Within LDA, In4S3 (R-3m, no. 166) is found to have a formation energy per atom of -0.50 eV/atom.
NiCu2Al3 (Cmmm) was studied in PBEsol, where its formation energy per atom equals -0.37 eV/atom.
Within HSE06, Mg4SnTe5 (Immm, no. 71) is found to have a formation energy per atom of -0.81 eV/atom.
Au2In (Fd-3m) was studied in OFR2, where its formation energy per atom equals -0.05 eV/atom.
Within r2SCAN, LaGdLu2Co4Si4 (Imm2, no. 44) is found to have a formation energy per atom of -0.66 eV/atom.
Within HSE06, TaAl3 (Pm-3m) (remark: doubtful: it includes the strain energy of another functional's geometry) is found to have a formation energy per atom of -0.19 eV/atom. In the lab, TaAl3 (I4/mmm) shows a formation enthalpy of -95.3 kJ/mol, or -0.247 eV/atom (298 K, Knudsen effusion mass spectrometry).
Within SevenNet-0 (machine-learned potential), Ga2AlN2As (Imm2, no. 44) is found to have a formation energy per atom of -0.32 eV/atom.
SrClI (P4/nmm, no. 129) was studied in LDA, where its formation energy per atom equals -2.46 eV/atom.
Within HSE06, Nb3Mo3N4 (P4mm, no. 99) is found to have a formation energy per atom of -0.80 eV/atom.
LiGaSbH (P3m1, no. 156) was studied in r2SCAN, where its formation energy per atom equals -0.24 eV/atom.
Pt2CuGa (Fm-3m) was studied in PBEsol, where its formation energy per atom equals -0.43 eV/atom.
LuGaCO (R-3m) was studied in SevenNet-l3i5+D3(BJ) (machine-learned potential), where its formation energy per atom equals -1.49 eV/atom.